At the DFT (r2SCAN) level, O_i defect in amorphous Ga-Zn oxide, cation ratio Ga:Zn = 5:1 (defect charge -1, three O–Ga bonds of 1.88, 1.92 and 2.05 Å) (remark: a learned potential made the glass; a lower form of another sort isn't counted) shows a Bader charge of that O of -1.15 e.